Simulation summary

Ta3GeSi5, (001) film, about 13 Å thick ({0001} on the underlying hexagonal axes), with Sn for the outermost Si / PBE / DOS within ~0.2 eV of EF 0.628 states/eV per atom
face-centered cubic Ag / PBEsol (remark: doubtful) / DOS within ~0.2 eV of EF 0.263 states/eV per atom
CoFe, (010) film, about 12 Å thick ({110} on the underlying cubic axes), with W for the outermost Fe / PBEsol / DOS within ~0.2 eV of EF 1.214 states/eV per atom / spin polarization around the Fermi energy -42.13 % / largest local magnetic moment (spin contribution) 2.560 μ_B
TaSnS4 [P2/m], sheet, 1 layer / LDA / DOS within ~0.2 eV of EF 0.413 states/eV per atom
TiNiCuZn [P4mm], (110) surface, 6.5 Å film / PBE / DOS within ~0.2 eV of EF 0.771 states/eV per atom
MnFe2Co2 [Immm], (001) surface, 6.1 Å film / PBEsol (remark: doubtful) / DOS within ~0.2 eV of EF 1.448 states/eV per atom / spin polarization around the Fermi energy -47.53 % / largest local magnetic moment (spin contribution) 1.821 μ_B
FeCo2Pt [Pmmm] / PBEsol / DOS within ~0.2 eV of EF 1.005 states/eV per atom / avg. Fermi velocity vF 2.931 10⁵ m/s / spin polarization around the Fermi energy -51.77 % / isotropic shear modulus μ (Hill approximation) 101.4 GPa / modulus of elasticity (Hill average) 266.0 GPa / largest local magnetic moment (spin contribution) 2.623 μ_B
TaTiSi2 [Cmmm], (100) surface, 8.9 Å film / WC (remark: doubtful) / DOS within ~0.2 eV of EF 0.763 states/eV per atom